Computed values

compound  symmetry  case  functional  remark  result
tetragonal Ra3Zr2O7  I4/mmm  -  r2SCAN meta-GGA  -  ΔE_f -3.4 eV per atom
orthorhombic InGa2N3(010) slab  Cmc21  -  r2SCAN+rVV10  -  γ_surf 1.9 J/m2
monoclinic Sr4Cu2O7  C2/m  -  r2SCAN+U  -  bulk modulus 107 GPa
orthorhombic Sc2Ni2Si(001) slab  Immm  no spin  r2SCAN meta-GGA  -  WF 2.5 eV
orthorhombic BaLu2Te4(101) slab  Pnma  -  r2SCAN+rVV10  -  γ_surf 0.7 J/m2
rhombohedral Ba3PdAs2  R-3m  -  r2SCAN meta-GGA  -  total magnetic moment per atom 0.0 μB/atom
orthorhombic Ho2Ni2Al(001) slab  Immm  -  RPBE  -  DFT-RPBE adsorption energy E_ad of molecularly adsorbed N2 -0.28 eV
fcc rhenium  -  -  r2SCAN meta-GGA  -  ΔE_f 0.1 eV per atom
orthorhombic Pt7Ag3  Amm2  B interstitial (B_i)  r2SCAN meta-GGA  -  binding energy for single-B insertion 1.06 eV; volume occupied by a single inserted B atom 9.3 Å3; B-induced change in net cell magnetic moment (one atom added) 0.00 Bohr magnetons
tetragonal InAlP2  P-4m2  -  r2SCAN meta-GGA  -  ρ 3.68 g/cm3; decomposition energy ΔE_d (compound minus competing phases) 14 meV/atom; E_coh per atom 3.74 eV per atom
B2 MgAu  Pm-3m  -  r2SCAN meta-GGA  -  total magnetic moment per atom 0.0 μB/atom
orthorhombic HfSnTe4  Cmc21  -  vdW-DF3-opt2  -  ΔE_f -0.5 eV per atom
Ge2Sb2Se5  P21/m  (001) surface  r2SCAN+rVV10  -  γ_surf 0.1 J/m2
tetragonal VNiAl  P4mm  -  r2SCAN meta-GGA  -  mean atomic volume 13 A^3/atom
CaYCuAs2  P63mc  (11-20) surface  r2SCAN meta-GGA  -  ionization potential (IP) 4.1 eV
monoclinic Ba5Sb2O2  C2/m  -  r2SCAN meta-GGA  -  bulk modulus 31 GPa
tetragonal YFeSi  P4/nmm  -  r2SCAN meta-GGA  -  bulk modulus 95 GPa
tetragonal Ag2InAlSe4  I-4  -  HSE06+D3  -  ΔE_f -0.6 eV per atom
zincblende boron nitride  -  Ni replacing B (Ni_B)  the study of a defect (r2SCAN, against HSE06's band edges)  -  mid-gap defect formation energy in the most favourable chemical-potential limit 5.40 eV
MgZr2Cu  P4/mmm  -  r2SCAN meta-GGA  -  theoretical bandgap 0.0 eV
scheelite-type sodium neodymium tungstate  I-4  -  r2SCAN meta-GGA  4f levels left out  theoretical bandgap 4.5 eV
tetragonal NaAcS2  I41/amd  -  r2SCAN+rVV10  -  shear modulus of elasticity 25 GPa; Young's modulus E 64 GPa
hexagonal InNbS2  P-6m2  -  r2SCAN meta-GGA  -  bulk modulus 57 GPa
orthorhombic PbTi2O5  Pmmn  -  r2SCAN+rVV10  -  ρ 6.20 g/cm3; E_coh per atom 6.24 eV per atom